formula  symmetry  case  method  remark  result
TeSeO4  C2  -  PBEsol+D3(BJ)  -  hole effective mass m_h* harmonically averaged over directions 0.967 m_e
lutetium sulfide  R-3m  -  r²SCAN+rVV10  -  hole effective mass m_h* harmonically averaged over directions 0.806 m_e
RbCoO2  P6_3/mmc  -  LDA (VWN)  -  hole effective mass m_h* harmonically averaged over directions 5.526 m_e
C16H8N2  P-1  -  rVV10  -  hole effective mass m_h* harmonically averaged over directions 2.945 m_e
CsBiSSe  R3m  -0.8% biaxial strain in the (0001) plane  TASK  -  hole effective mass m_h* harmonically averaged over directions 0.845 m_e
Ba2PbTe3  P-3m1  -  PBEsol  -  hole effective mass m_h* harmonically averaged over directions 0.461 m_e; Voigt–Reuss–Hill shear modulus 18.92 GPa; Young's modulus (Voigt–Reuss–Hill average) 48.22 GPa; C11 59.20 GPa; C12 17.69 GPa
Ba6MoWO12  R-3  (10-10) biaxial strain, ε = -1%  r2SCAN  doubtful  hole effective mass m_h* harmonically averaged over directions 3.895 m_e
Ga2SiO5  Pnma  at 6 GPa  PBEsol  -  hole effective mass m_h* harmonically averaged over directions 3.131 m_e
LaSiO  R-3m  -  vdW-DF2  -  hole effective mass m_h* harmonically averaged over directions 1.069 m_e
Mg2YSbO6  R3  -  PBEsol  doubtful  hole effective mass m_h* harmonically averaged over directions 3.285 m_e
H3CdSBr3  P1  -  LDA  doubtful  hole effective mass m_h* harmonically averaged over directions 0.923 m_e
In4Al3P5As2  R3m  -  PBEsol  -  hole effective mass m_h* harmonically averaged over directions 0.232 m_e
BeHg2ZnTe4  P-4m2  -  MGGAC  -  hole effective mass m_h* harmonically averaged over directions 0.254 m_e
AgBC4N4  P-43m  +1.6% uniaxial strain along [001], other dimensions held  HSE06  doubtful  hole effective mass m_h* harmonically averaged over directions 5.142 m_e
Al2SnS  I-42d  -  PBEsol  -  hole effective mass m_h* harmonically averaged over directions 0.936 m_e; Voigt–Reuss–Hill shear modulus 24.83 GPa; Young's modulus (Voigt–Reuss–Hill average) 64.83 GPa; C11 73.67 GPa; C12 48.53 GPa
V4Co5Sb5  I-4  -  r2SCAN  -  hole effective mass m_h* harmonically averaged over directions 1.622 m_e
W2Mo2Se3Te5  P3m1  -  rev-vdW-DF2  doubtful: two programs disagree under rev-vdW-DF2  hole effective mass m_h* harmonically averaged over directions 1.980 m_e
RaMgBiH  P3m1  -  r²SCAN+SOC  -  hole effective mass m_h* harmonically averaged over directions 0.241 m_e
Be2Zn2STe3  Pmm2  -  PBEsol  -  hole effective mass m_h* harmonically averaged over directions 0.283 m_e; 50th-percentile optical transition energy 4.984 eV
In2Ga2Al3As7  R3m  -  r2SCAN  -  hole effective mass m_h* harmonically averaged over directions 0.193 m_e
h-BN  P63/mmc  -  LDA  doubtful  hole effective mass m_h* harmonically averaged over directions 0.896 m_e
Mg5HgSTe5  Pmm2  -  MVS  -  hole effective mass m_h* harmonically averaged over directions 0.646 m_e
CsMg2I5  C2  -  PBEsol  doubtful  hole effective mass m_h* harmonically averaged over directions 2.217 m_e
C7H10O5  P2_1  under 6 GPa  MS-PBEl  doubtful  hole effective mass m_h* harmonically averaged over directions 6.634 m_e
molybdenum(VI) oxide-II  -  shear strain of +3% between the [100] and [010] directions  r2SCAN  -  hole effective mass m_h* harmonically averaged over directions 1.706 m_e; 50th-percentile optical transition energy 5.871 eV
BaSbS2F  P2_1/c  -  r²SCAN+D3(BJ)-ATM  -  hole effective mass m_h* harmonically averaged over directions 2.473 m_e
LaHfNbO6  P312  -  HSE06  doubtful  hole effective mass m_h* harmonically averaged over directions 1.865 m_e
C10H6Cl2N2S2  P-1  under 4 GPa  SCAN+rVV10  -  hole effective mass m_h* harmonically averaged over directions 3.196 m_e
stibnite antimony sulfide  Pnma  -  TASK  -  hole effective mass m_h* harmonically averaged over directions 0.599 m_e
Cd2ZnC10N4O8H14Cl4  P-1  -  r²SCAN+rVV10  doubtful  hole effective mass m_h* harmonically averaged over directions 2.844 m_e
BeMg4Se5  I-4  -  TASK  -  hole effective mass m_h* harmonically averaged over directions 0.633 m_e
C4H4FN3O  P2_1/c  under 6 GPa  r²SCAN+D3(BJ)  -  hole effective mass m_h* harmonically averaged over directions 4.148 m_e